DFT results

CrCoMg₁₄O₁₆ [No. 47] | r2SCAN+U | local magnetic moment on Co 2.10 μ_B | local magnetic moment on Cr 2.73 μ_B